First-principles data

Task: estimate the GGA-PBEsol result for a (001) slab of W4GaS8 [#216] (14.7 Å slab).
Answer: density of states within about 0.2 eV of the Fermi level 0.483 states/eV per atom

Q: What does RPBE give for a (110) slab of NiRu [#123] (10.9 Å slab)?
A: The density of states within about 0.2 eV of the Fermi level is 1.490 states/eV per atom.

Q: What does GGA-PBE give for a (11-20) slab of AgIn [#187] (8.1 Å slab) (remark: doubtful)?
A: The density of states within about 0.2 eV of the Fermi level is 0.268 states/eV per atom.

Task: estimate the GGA-PBEsol result for a (10-10) slab of delta′-NbN (10.3 Å slab).
Answer: density of states within about 0.2 eV of the Fermi level 0.507 states/eV per atom

Q: What does PW91 give for a (10-10) slab of GeTe [#194] (14.7 Å slab) (remark: doubtful)?
A: The density of states within about 0.2 eV of the Fermi level is 0.170 states/eV per atom.

Task: estimate the r²SCAN result for a (11-20) slab of hcp Re (6.9 Å slab).
Answer: density of states within about 0.2 eV of the Fermi level 0.854 states/eV per atom

Task: estimate the GGA-PBEsol result for a (11-20) slab of HfSi [#194] (7.5 Å slab) (remark: doubtful).
Answer: density of states within about 0.2 eV of the Fermi level 0.425 states/eV per atom

Task: estimate the GGA-PBE result for L12 PdNi3.
Answer: density of states within about 0.2 eV of the Fermi level 1.686 states/eV per atom, mean Fermi velocity 2.522 10⁵ m/s, spin polarisation near the Fermi level -79.00 % and largest spin moment on one atom 0.725 μB

Task: estimate the GGA-PBEsol result for a (001) slab of α-MoSi2 [#139] (15.7 Å slab) (remark: doubtful).
Answer: density of states within about 0.2 eV of the Fermi level 0.258 states/eV per atom

Task: estimate the GGA-PBE result for the (001) surface of bcc Fe [Im-3m] (9.9 Å film) (remark: doubtful).
Answer: density of states within about 0.2 eV of the Fermi level 1.065 states/eV per atom

Task: estimate the rev-vdW-DF2 result for SnPbGe2 [#31] (remark: doubtful).
Answer: density of states within about 0.2 eV of the Fermi level 0.119 states/eV per atom

Task: estimate the r²SCAN result for a (110) slab of ordered Zr0.5Hf0.5N [#123] (4.5 Å slab).
Answer: density of states within about 0.2 eV of the Fermi level 0.497 states/eV per atom

Q: What does SCAN give for a slab cut parallel to the (110) plane of Ga2Cu (~10 Å thick, outermost Ga replaced by Pt)?
A: The density of states within about 0.2 eV of the Fermi level is 0.457 states/eV per atom.

Q: What does r²SCAN give for a (110) slab of Heusler MnNi2Sb [#225] (6.3 Å slab)?
A: The density of states within about 0.2 eV of the Fermi level is 0.680 states/eV per atom, the spin polarisation near the Fermi level is -18.53 % and the largest spin moment on one atom is 4.068 μB.

Task: estimate the GGA-PBEsol result for a slab cut parallel to the (111) plane of Cr (~11 Å thick, outermost Cr replaced by Co).
Answer: density of states within about 0.2 eV of the Fermi level 0.862 states/eV per atom, spin polarisation near the Fermi level -3.38 % and largest spin moment on one atom 1.230 μB

Q: What does GGA-PBE give for a (010) slab of WIrO4 [#65] (13.5 Å slab)?
A: The density of states within about 0.2 eV of the Fermi level is 0.362 states/eV per atom.